| Compound | Case | Theory | Remark | Ir-F bond length in the transition state (breaking bond) [Å] | Magnitude of the TS imaginary frequency with the slab atoms held fixed [cm⁻¹] | Bader charge on the adsorbate in the transition state (net) [e] | ZPE difference between transition state and initial state [eV] |
|---|---|---|---|---|---|---|---|
| surface reaction IrF₆_ads → IrF₅_ads + F_ads on Ir(211) with 11.0 × 10¹⁴ cm⁻² of preadsorbed F | 1.09 nm² cell | rev-vdW-DF2 | the barrier may be too high, as the path starts above the reactants' lowest state; the layer rearranges into a higher form than its reference, and a lower one may exist; a lower path, on which other bonds change too, may exist | 2.73 | 120 | -0.93 | -0.02 |